Ir(Me-amd)(CO)2 adsorbed on Ir(111) precovered with 15.5 Zn per nm², 1.61 nm² cell, Me-amd: N,N'-dimethylacetamidinate by rev-vdW-DF2 => carbon–oxygen bond length in the adsorbate 1.16 angstrom